DFT results

LaRuIrAsP in C2221
functional: r2SCAN
mean interatomic distance between phosphorus and its 4 nearest neighbouring atoms: 2.317 Å

In4GaAs4Sb in I-4m2
functional: HSE06
remark: doubtful: the gap is so narrow that the bands may be inverted
average electron effective mass: 0.02 m_0